Within DFT-r2SCAN, monoclinic HfNb2N3 (space group P2/m) (at 15 GPa) is found to have a D(E) averaged from about 0.4 eV below to about 0.4 eV above EF of 0.369 states/eV per atom.
Within DFT-r2SCAN, monoclinic TaNb2CN2 (space group C2/m) (at 4 GPa) is found to have a D(E) averaged from about 0.4 eV below to about 0.4 eV above EF of 0.407 states/eV per atom.
cubic MgNiCr4O8 (space group F-43m) (+3.6% biaxial strain in the (111) plane, other dimensions held) was studied in DFT (LDA) (remark: doubtful), where its D(E) averaged from about 0.4 eV below to about 0.4 eV above EF equals 0.617 states/eV per atom and its spin polarisation near the Fermi level equals 12.60 %.
monoclinic Ru2IrNiSi8 (space group P2/m) (-0.5% biaxial strain in the (001) plane) was studied in DFT-r2SCAN, where its D(E) averaged from about 0.4 eV below to about 0.4 eV above EF equals 0.392 states/eV per atom, its energy relative to the unstrained structure equals 0.324 meV/atom and its direction-averaged in-plane stress σip (positive for tension) equals -0.625 GPa.
Within DFT (LDA), orthorhombic W3Zr5Si6Ge2 (space group Pmm2) is found to have a D(E) averaged from about 0.4 eV below to about 0.4 eV above EF of 0.493 states/eV per atom.
Within DFT-PBEsol, hexagonal BaHfNi4Al6 (space group P6/mmm) (+1.2% biaxial strain in the (0001) plane) is found to have a D(E) averaged from about 0.4 eV below to about 0.4 eV above EF of 0.609 states/eV per atom, an energy relative to the unstrained structure of 2.748 meV/atom and a direction-averaged in-plane stress σip (positive for tension) of 2.177 GPa.
Within DFT (LDA), orthorhombic Te3MoO12 (space group Pmm2) (on the lattice of W3MoO12) is found to have a D(E) averaged from about 0.4 eV below to about 0.4 eV above EF of 0.210 states/eV per atom.
Within optB88-vdW, Pb3P2As4Cl4 (space group P3m1) is found to have a D(E) averaged from about 0.4 eV below to about 0.4 eV above EF of 0.253 states/eV per atom.
rhombohedral Au2NiSn3 (space group R-3c) was studied in DFT-PBEsol, where its D(E) averaged from about 0.4 eV below to about 0.4 eV above EF equals 0.422 states/eV per atom.
trigonal Nb5MoC3N3 (space group P3m1) (+0.75% biaxial strain in the (0001) plane) was studied in DFT-PBE, where its D(E) averaged from about 0.4 eV below to about 0.4 eV above EF equals 0.456 states/eV per atom, its energy relative to the unstrained structure equals 2.306 meV/atom and its direction-averaged in-plane stress σip (positive for tension) equals 4.632 GPa.
Within DFT-PBE, ZrTi3Si4 (space group Cmc21) (+3% biaxial strain in the (100) plane, other dimensions held) is found to have a D(E) averaged from about 0.4 eV below to about 0.4 eV above EF of 0.458 states/eV per atom, an energy relative to the unstrained structure of 27.12 meV/atom and a direction-averaged in-plane stress σip (positive for tension) of 8.585 GPa.
Within DFT (LDA), Ag2ZnIn2S5 (space group P3m1) is found to have a D(E) averaged from about 0.4 eV below to about 0.4 eV above EF of 0.311 states/eV per atom.
cubic CuRu2P2I2 (space group F-43m) was studied in RPBE, where its D(E) averaged from about 0.4 eV below to about 0.4 eV above EF equals 0.434 states/eV per atom.
hexagonal CuZn2O3 (space group P6_3mc) was studied in DFT-PBE (remark: doubtful), where its D(E) averaged from about 0.4 eV below to about 0.4 eV above EF equals 0.507 states/eV per atom.
orthorhombic TiV2W3N6 (space group Imm2) (+1.5% uniaxial strain along [001]) was studied in DFT-PBE, where its D(E) averaged from about 0.4 eV below to about 0.4 eV above EF equals 0.378 states/eV per atom, its energy relative to the unstrained structure equals 3.688 meV/atom and its uniaxial stress (+ tensile, − compressive) equals 8.285 GPa.
Within BLYP, trigonal NbMo3S7Se (space group P3m1) (+1% biaxial strain in the (0001) plane) (remark: doubtful) is found to have a D(E) averaged from about 0.4 eV below to about 0.4 eV above EF of 0.195 states/eV per atom.